First-principles data

## L12 Ni3Ge(111) surface, 4.1 Å film
r2SCAN meta-GGA results
γ_surf: 1.8 J m⁻²

## Mg3Rh2NiIn3 in P-62m, (10-10) surface, 19.6 Å film
HSE06 hybrid DFT results
remark: doubtful: it includes the strain energy of another functional's geometry
γ_surf: 1.3 J m⁻²

## Rb2P2MnS6 in P21/c, (010) surface, 12.2 Å film
HSE06 hybrid DFT results
γ_surf: 0.1 J m⁻²

## tetragonal Y2CoAl(110) surface in P4/mmm, #123, 7.2 Å film
PET-OMat-S (machine-learned potential) results
γ_surf: 1.1 J m⁻²

## rhombohedral SrIrRh2Ga4(10-10) surface in R-3m, #166, 6.1 Å film
vdW-DF3-opt1 results
remark: doubtful: it includes the strain energy of another functional's geometry
γ_surf: 1.6 J m⁻²

## orthorhombic MnCoAlB2(010) surface in Amm2, #38, 7.2 Å film
HSE06 hybrid DFT results
remark: doubtful: it includes the strain energy of another functional's geometry
γ_surf: 1.6 J m⁻²

## rhombohedral RbBiF6(11-20) surface in R-3, #148, 11.7 Å film
r²SCAN+SOC results
γ_surf: 0.1 J m⁻²

## YSc2Cu in Cmcm, (110) surface, 12.7 Å film
mBEEF results
remark: doubtful: it includes the strain energy of another functional's geometry
γ_surf: 1.3 J m⁻²

## tetragonal TaAuAg(110) surface in P4/nmm, #129, 8.1 Å film
HSE06 hybrid DFT results
remark: doubtful: it includes the strain energy of another functional's geometry
γ_surf: 1.7 J m⁻²

## orthorhombic Sc3Ga2N5(010) surface in Immm, #71, 8.9 Å film
r²SCAN+D3(BJ) results
γ_surf: 1.4 J m⁻²

## orthorhombic Ta2NbW3(010) surface in Cmmm, #65, 20.4 Å film
MACE-MPA-0 (machine-learned potential) results
γ_surf: 2.9 J m⁻²

## triclinic Au3Ge2(110) surface in P-1, #2, 8.9 Å film
DFT-LDA results
remark: doubtful: it includes the strain energy of another functional's geometry
γ_surf: 1.1 J m⁻²